## single Ta adatom on suspended single-layer 1H-MoS2 containing one S vacancy in its upper face, at 4% biaxial tension, at the energy maximum along the penetration reaction coordinate
r²SCAN+rVV10 results
height above the sheet's mid-plane: 0.04 Å
Bader charge of Ta: 1.48 e
Hirshfeld moment of Ta: 0.04 μB
net spin moment: 1 μB
shortest Ta-S distance: 2.38 Å
shortest Ta-Mo distance: 2.51 Å

## one Se atom on free-standing monolayer h-BN with a 21.8° tilt boundary of pentagons and heptagons, with N-N bonds, the relaxed defect's two sides differ, and one is called the upper, where it lands from below
r²SCAN+rVV10 results
remark: bonds of the sheet break open
height above the sheet's mid-plane: -1.91 Å
Bader charge of Se: 0.73 e
magnetic moment in the PAW sphere of Se: 0.00 μB
shortest distance from the guest Se to the sheet's N: 1.83 Å
largest displacement of an atom of the sheet: 1.14 Å
net spin moment: 0.00 μB